| Compound | Space group | Case | Theory | E_surf [J/m²] |
|---|---|---|---|---|
| BaSnO3 | C2/c, monoclinic | (010) surface plane, 10.4 Å thin film | DFT (r2SCAN) | 1.0 |